At the GGA-PBEsol level, Ag substituting for Ca (Ag_Ca) in C₂CaCdO₆ (space group R-3) (sublattice concentration 1/4) shows a total spin magnetic moment of the cell of 1 μ_B and a maximum spin magnetic moment on a single atom of 0.369 μ_B. According to r2SCAN meta-GGA, a neutral Cu vacancy defect (Vac_Cu) in Ba₂CuN₂ (space group I4/mmm) (supercell size: 25 atoms, reference: pure elements) has a ΔEf of 2.80 eV.